With PBEsol ΔSCF on r2SCAN+rVV10 geometries, we obtain for a Cl atom (bonded to Ge; accepting an H bond from O; one of 2 alike) of intact adsorbed GeCl2 on low-cristobalite SiO$_2$ (101) facet terminated by single silanols at 4.9/nm² (coverage 0.61 per nm²) (remark: its lab check passed, but had no case like this) a Cl 2p3/2 binding energy (referenced to the vacuum level of the adsorbate-free surface, calibrated to one measured line) of 204.60 eV. With PBE0-D3(BJ)//ωB97X-D3(BJ), we obtain for the gas-phase silylation Cu(iPr-amd) + SiH4 → Cu(SiH3) + HiPr-amd (HiPr-amd: N,N'-diisopropylacetamidine, iPr-amd: N,N'-diisopropylacetamidinate) (remark: not checked against measurements; the saddle lies below the separated products) a ΔH‡ (298 K, singlet path, vs. separated reactants) of -30.4 kJ mol⁻¹. Calculations on the gas-phase reaction Zr(iPr)(OMe)3 → ZrH(OMe)3 + propene with r2SCAN-D4//PBE0-D3(BJ) (remark: not checked against measurements) yield a reaction enthalpy at 298 K of 107.0 kJ mol⁻¹. With HSE06 on r2SCAN geometries, we obtain for slip by 1/6[11-2] on the (111) plane in Al1 Sb1 in F-43m (in the glide set, with 2×10²⁰ free holes per cm³) (remark: not checked against measurements) an unstable SFE with out-of-plane relaxation only of 1052 mJ/m² and a generalised stacking fault energy at complete slip, with relaxation restricted to the normal direction of 24.7 mJ/m². With PBE0-D3(BJ)//ωB97X-D3(BJ), we obtain for the reactant complex in the gas-phase reaction of NH$_3$ with Si(O)(OSiH$_3$)$_2$ to give Si(OH)(NH$_2$)(OSiH$_3$)$_2$ (singlet; second reactant: a molecular model of a silanone, which is an Si=O; surface modeled: silica) (remark: not checked against measurements) an enthalpy minus the summed enthalpies of the isolated reactants, all at 298 K of -139.5 kJ mol⁻¹. Calculations on an isolated system of one neutral iodine atom and one neutral osmium atom (lowest electronic state found, relative to the separate atoms) with scalar-relativistic ωB97M-V (remark: not checked against measurements) yield an E$_{int}$ at R = 0.4 Å of 8613.9 eV, an E$_{int}$ at R = 0.45 Å of 5981.1 eV, an E$_{int}$ at R = 0.5 Å of 4299.6 eV, an E$_{int}$ at R = 0.6 Å of 2385.1 eV, an E$_{int}$ at R = 0.7 Å of 1375.3 eV and an E$_{int}$ at R = 0.8 Å of 816.8 eV. With transition-state theory on r2SCAN+rVV10, we obtain for the reaction [C2H5S]* + HfCl4 → Cl* + [C2H5S]HfCl3* at a full inhibitor layer of ethanethiol (bound by EtSH → C2H5S* + ½ H2; 6.1 per nm²), less one molecule per cell, on bare W(110) (1.48 nm² cell, gas at 10 Pa) (remark: not checked against measurements; from a constrained structure, not a true saddle; the product can fall back, so it assumes a further step that takes 1 s; the separated products may be too high; the top may be a constrained point on the way into the layer; with estimated vibrations) a log10(net TOF / s⁻¹) at 150 °C, without competing reactions of -0.3, a log10(net TOF / s⁻¹) at 250 °C, without competing reactions of -0.5 and a log10(net TOF / s⁻¹) at 350 °C, without competing reactions of -2.2. With ωB97M-V/C-PCM//B3LYP-D4 with no outer waters and a literature proton hydration energy, we obtain for H⁺ release on reaction of aqueous [VO$_2$Cl$_2$]⁻ with H$_2$O to form [VO$_2$Cl$_2$(OH)]²⁻ (remark: the same calculation in ωB97M-V/SMD missed its lab check) an acid dissociation constant (pKa) at 25 °C of 10.0. Calculations on the gas-phase ion-pair formation e⁻ + BiMe2 → BiMe⁺ + CH3⁻ + e⁻ with r2SCAN-D4//ωB97X-D3(BJ) (remark: not checked against measurements) yield a thermodynamic energy threshold E$_{thr}$ at 0 K of 9.34 eV. With HSE06, we obtain for wurtzite GaN with 33.3% Sb on the cation sublattice (stress-free, one quasi-random Ga32Sb16N48 cell) (remark: not checked against measurements; functionals disagree widely) a square of the thickness-mode electromechanical coupling factor k$_t$ of 14.6 %. With LAK on r2SCAN geometries, we obtain for a Zn atom (bonded to 4 O at 1.92 to 2.09 Å) in amorphous In-Ga-Zn oxide (In:Ga:Zn = 3:1:2) (defect-free, quenched sample 5) (remark: such values missed their lab check; a learned potential made the glass) a C_Q(⁶⁷Zn) of -22.4 MHz. With ωB97M-V//r2SCAN+rVV10, we obtain for H2O adsorbed on a full inhibitor layer of butanal (bound by butanal + H* → C4H9O*; 3.0 per nm²) on hydroxylated (-111) surface of monoclinic ZrO$_2$, with 4.5 bridging OH groups per nm² (1.33 nm² cell) (remark: r2SCAN+rVV10 missed its lab check on layers' densities and losses) a molecular ΔE$_{ads}$ (negative for binding) of -1.32 eV. With r2SCAN, we obtain for InP (F-43m) at a substitutional Te doping level of 6.1×10²⁰ cm⁻³ (P-site dopant fraction x = 3.12%) (periodic array of neutral dopants, at the undoped r2SCAN+rVV10 lattice, no spin-orbit coupling) (remark: not checked against measurements) a shift of the valence band maximum on doping, referenced to the host atomic cores of -0.043 eV, a band-unfolding weight of the VBM state of 99 %, an atom-projected weight of Te at the valence band edge E$_V$ of 2.9 %, a doping-induced conduction band edge shift (aligned at the host cores) of -0.030 eV, a CBM spectral weight of 98 % and an atom-projected weight of Te at the conduction band edge E$_C$ of 0.7 %. Calculations on one Sn atom on suspended single-layer 1H-TaS$_2$ with one O substituting for S on the upper side with rev-vdW-DF2 (remark: not checked against measurements) yield a crossing barrier from the upper face to the lower face, with the landed adatom as initial state of 5.53 eV and an energy barrier for penetration through the sheet from below, measured from the landing site of 5.48 eV. Calculations on one N2 molecule in amorphous HfSiO4 with r2SCAN+rVV10 (remark: not checked against measurements; a learned potential made the glass; in some cells what the saddle joins is unconfirmed, or the top is approximate, as no saddle converged) yield a 5-cell median of the bottleneck energy on the easiest permeation path through the glass, relative to the permeant in vacuum of 1.76 eV, an E$_{top}$ − E$_{gas}$ for permeation, ZPE included (highest point of the easiest path through the glass above the free-gas level, 5-cell median) of 1.82 eV, an energy barrier for diffusion along the easiest path through the glass (highest point minus lowest-energy site, median of 5 supercells) of 1.80 eV and a median ZPE-corrected diffusion barrier over 5 cells, from the most stable site to the highest point of the easiest path through the amorphous network of 1.82 eV. Calculations on the N_O defect in amorphous InGaZnO$_4$ (at an O site originally bonded to Zn at 1.91 Å, In at 2.16 Å, In at 2.16 Å, In at 2.29 Å) with HISS (remark: a learned potential made the glass; not checked against measurements, and a related check on crystals missed; one site in one model) yield a (+/-) charge transition level below the CBM of 1.55 eV and a (+/-) charge transition level above the VBM of 1.88 eV. With rev-vdW-DF2, we obtain for SiH$_2$Cl$_2$ adsorbate on Mo$_3$Si(110), Si-terminated (remark: some starts fell apart, so it may be short-lived) a zero-point energy change on adsorption (ΔZPE) of -0.02 eV, a total net Bader charge summed over the adsorbate atoms of -0.51 e, a Δφ on adsorption at 1.35 nm² per adsorbate of 0.34 eV and an upper end of the adsorbate's harmonic vibrational spectrum of 1534 1/cm. Calculations on the N interstitial in 4H-SiC in P6$_3$mc (net spin 1 μB at charge 0 and 0 μB at charge -1, in a metastable form at charge -1) with HISS yield a mass-weighted displacement ΔQ between charge states 0 and -1 of 2.13 amu^½ Å and a max. atomic displacement, 0/-1 of 0.37 angstrom. Calculations on the reaction HfCpCl3 → HfCl3* + C5H5* (HfCpCl3 = trichloro(cyclopentadienyl)hafnium) at a full inhibitor layer of acetylacetone (enol) (bound by Hacac → C5H7O2* + ½ H2; 2.7 per nm²) on clean Cu(111) (1.48 nm² cell, gas at 10 Pa) with transition-state theory on r2SCAN+rVV10 (remark: not checked against measurements; from a constrained structure, not a true saddle; the inhibitors move aside, over an unknown barrier; with estimated vibrations) yield an Arrhenius E$_a$ of the reaction from the adsorbed state at 250 °C of 0.90 eV, a log10 of the frequency factor for reaction of the adsorbed molecule in s⁻¹ at 250 °C of 13.1, a log10 k$_{fwd}$ (k$_{fwd}$ in s⁻¹, adsorbed reactant) at 250 °C of 4.5 and a log10 of the forward turnover frequency in s⁻¹ at 250 °C, neglecting the reverse reaction of -1.2. With PBE0-D3(BJ)//ωB97X-D3(BJ), we obtain for the gas-phase dissociative ionization e⁻ + GaMe(OH)2 → GaMe(OH) + OH⁺ + 2 e⁻ (remark: not checked against measurements) a thermodynamic energy threshold E$_{thr}$ at 0 K of 17.27 eV. Calculations on one additional Mo atom in an amorphous borosilicate network with four B atoms per 15 Si atoms (charge 0, mean over cells' lowest sites) with HSE06 on r2SCAN geometries (remark: not checked against measurements; the glass is a bond-switching model) yield an incorporation energy relative to an isolated Mo atom of -0.29 eV. Calculations on [Co(H$_2$O)$_6$]²⁺ + C$_4$H$_4$O$_5$²⁻ = [Co(C$_4$H$_4$O$_5$)(H$_2$O)$_3$] + 3 H$_2$O (aqueous) (ligand, in any protonation state: L-malate) with ωB97M-V/SMD//B3LYP-D4 with no outer waters (remark: this method missed its lab check; the method's mean absolute error on like measurements is 8.1 log units) yield a common logarithm of the equilibrium binding constant at 25 °C of 13.9 and a Δ$_r$G° at 25 °C of -79.3 kJ mol⁻¹. With LDA, we obtain for nonpolar layered hexagonal AlN with its layers held flat and beryllium substituting for 2.08% of the cations and oxygen for 2.08% of the anions (stress-free, one quasi-random Al47BeN47O cell) (remark: the same calculation in HSE06 missed its lab check) a theoretical band-gap energy (counting any defect levels) of 3.60 eV. With r2SCAN + defect scattering theory, we obtain for a Si vacancy defect in Rh2 Si1 in Pnma (remark: not checked against measurements) an average residual resistivity per at.% over crystal directions, dilute limit of 28.2 μΩ cm per at.%, a residual resistivity increase per at.% of defects along [100], dilute limit of 31.0 μΩ cm per at.%, a residual resistivity increase per at.% of defects along [010], dilute limit of 29.2 μΩ cm per at.% and an out-of-plane (c-axis) residual resistivity per at.%, dilute limit of 24.5 μΩ cm per at.%.